orthorhombic AgClK2 (Cmcm) / r²SCAN / mean atomic volume 33.9 Å³ per atom
hexagonal CeLi2Zn3 (P6/mmm) / MACE-MPA-0 (machine-learned potential) / mean atomic volume 18.0 Å³ per atom